compound  symmetry  functional  remark  heat of formation [eV/atom]
GaBiAs2  #160  PET-OMat-S (machine-learned potential)  doubtful: it includes the strain energy of another functional's geometry  0.06
ordered LaAs0.8Sb0.2  #166  r2SCAN meta-GGA  -  -1.78